Simulation summary

## Cs$_2$VMnF$_6$ (Fm$\bar{3}$m)
PBEsol+U results
polycrystalline Poisson's ratio ν (Hill average): 0.287
polycrystalline longitudinal elastic wave velocity v$_l$: 4.723 km/s
polycrystalline shear wave velocity: 2.580 km/s
Debye temperature from elastic wave velocities: 341.3 K

## MgCu2SiS2Te2 (C2)
r²SCAN results
formation energy from the elements: -0.56 eV atom⁻¹

## CrW$_3$Sb$_8$ (P422)
PBEsol results
remark: not the ground state
density of electronic states g(E) within roughly 0.4 eV on either side of the Fermi level: 0.659 states/eV per atom
spin polarisation in the vicinity of the Fermi level: 3.34 %
Hill shear modulus: 53.61 GPa
Hill Young's modulus E$_H$: 139.9 GPa
frequency of the highest optical mode at Γ in the computed cell: 189.7 1/cm
largest local magnetic moment (spin contribution): 2.340 μB

## LiAgSr$_2$As$_2$ (P$\bar{4}$m2)
PBE0 results
calculated band gap E$_g$: 1.35 eV

## ordered Si$_{0.5}$Ge$_{0.5}$O$_2$ (Pnc2)
LDA results
mean atomic volume: 8.3 Å³/atom

## Bi2Se5 (Fdd2)
HSE06 results
calculated smallest direct gap: 1.007 eV

## BAl$_3$P$_3$Sb (Pmm2)
PET-MAD-S 1.6 (machine-learned potential) results
bulk modulus B: 83 GPa

## TiCu$_2$Sb (P4/mmm)
PBEsol results
bulk modulus B: 134 GPa

## FeRu$_2$Co$_3$Ga$_6$ (C2/m)
PBEsol results
polycrystalline shear wave velocity: 3.247 km/s
Debye temperature from elastic wave velocities: 468.7 K

## SnCuS$_2$ (Pmna)
r2SCAN+SOC results
density of electronic states g(E) within roughly 0.2 eV on either side of the Fermi level: 0.455 states/eV per atom

## LaCu2Si (R-3m), on the lattice of LaNi2Si
HISS results
density of electronic states g(E) within roughly 0.2 eV on either side of the Fermi level: 0.467 states/eV per atom
Fermi-surface average of v$_F$: 5.746 10⁵ m/s

## B$_5$P$_2$AsBi$_2$ (C2)
optB86b-vdW results
remark: doubtful: it includes the strain energy of another functional's geometry
formation energy from the elements: 0.23 eV atom⁻¹